r2SCAN+rVV10 with HSE06 band edges predicts that tungsten diselenide/WSTe bilayer (remark: this method failed a lab check: barrier for holes) has a valence band offset Ev(bottom layer) − Ev(top layer) of 0.569 eV.
r2SCAN+rVV10 with HSE06 band edges predicts that PtSSe/ZrSSe bilayer (remark: this method failed a lab check: barrier for holes) has a valence band offset Ev(bottom layer) − Ev(top layer) of -0.256 eV.